Cs<sub>3</sub>BiSb<sub>2</sub>O<sub>6</sub> [P-3m1] was studied in r2SCAN shifted to the HSE06 gap + spin-orbit coupling, where its refractive index extrapolated to infinite wavelength equals 2.12, its optical permittivity ε<sub>opt</sub> equals 4.48, its n at 589 nm equals 2.28, its birefringence in the long-wavelength limit equals 0.118, its optical birefringence at 589 nm equals 0.164 and its direct-transition absorption onset at α = 1 × 10⁴ cm⁻¹ equals 1.75 eV. Within r2SCAN shifted to the HSE06 gap + spin-orbit coupling, Li<sub>3</sub>LaI<sub>6</sub> [C2] is found to have a refractive index extrapolated to infinite wavelength of 2.02, an optical permittivity ε<sub>opt</sub> of 4.10, a n at 589 nm of 2.10, a birefringence in the long-wavelength limit of 0.022, an optical birefringence at 589 nm of 0.027 and a V<sub>d</sub> of 19. Rb2Pm2HfTe6 [C2/m] was studied in r2SCAN+rVV10 shifted to the HSE06 gap, where its refractive index extrapolated to infinite wavelength equals 2.63, its optical permittivity ε<sub>opt</sub> equals 6.92, its n at 589 nm equals 3.33, its birefringence in the long-wavelength limit equals 0.320, its optical birefringence at 589 nm equals 0.932 and its direct-transition absorption onset at α = 1 × 10⁴ cm⁻¹ equals 2.21 eV. In<sub>3</sub>AsTeSe<sub>2</sub> [Cm] was studied in r2SCAN+rVV10 shifted to the HSE06 gap, where its refractive index extrapolated to infinite wavelength equals 2.85, its optical permittivity ε<sub>opt</sub> equals 8.14, its n at 589 nm equals 3.25, its birefringence in the long-wavelength limit equals 0.038, its optical birefringence at 589 nm equals 0.156 and its direct-transition absorption onset at α = 1 × 10⁴ cm⁻¹ equals 1.39 eV. Within r2SCAN+rVV10 shifted to the HSE06 gap, CaSb<sub>2</sub>S<sub>4</sub> [C2] is found to have a refractive index extrapolated to infinite wavelength of 2.76, an optical permittivity ε<sub>opt</sub> of 7.64, a n at 589 nm of 3.05, a birefringence in the long-wavelength limit of 0.269, an optical birefringence at 589 nm of 0.369 and a direct-transition absorption onset at α = 1 × 10⁴ cm⁻¹ of 2.67 eV. NiAlCr<sub>4</sub>S<sub>8</sub> [F-43m] was studied in r2SCAN shifted to the HSE06 gap, where its refractive index extrapolated to infinite wavelength equals 2.99, its optical permittivity ε<sub>opt</sub> equals 8.96, its n at 589 nm equals 3.65, its direct-transition absorption onset at α = 1 × 10⁴ cm⁻¹ equals 1.89 eV, its computed E<sub>onset</sub> − E<sub>g</sub> equals 0.13 eV and its direct-transition absorption onset at α = 10 × 10⁴ cm⁻¹ equals 2.32 eV. K<sub>2</sub>CaNpSe<sub>4</sub> [P2/m] was studied in r2SCAN+rVV10 shifted to the HSE06 gap, where its refractive index extrapolated to infinite wavelength equals 2.24, its optical permittivity ε<sub>opt</sub> equals 5.03, its n at 589 nm equals 2.44, its birefringence in the long-wavelength limit equals 0.178, its optical birefringence at 589 nm equals 0.272 and its direct-transition absorption onset at α = 1 × 10⁴ cm⁻¹ equals 2.30 eV. Within r2SCAN+U shifted to the HSE06 gap, CoMnSeO<sub>6</sub> [C2/c] is found to have a refractive index extrapolated to infinite wavelength of 2.48, an optical permittivity ε<sub>opt</sub> of 6.13, a n at 589 nm of 2.92, a birefringence in the long-wavelength limit of 0.257, an optical birefringence at 589 nm of 0.637 and a direct-transition absorption onset at α = 1 × 10⁴ cm⁻¹ of 1.84 eV.